{"compound": "AuC2Li (11-20) surface", "space_group": "P-6m2", "system": "t_film = 16.9 Å", "method": "PBEsol", "IP [eV]": 5.96}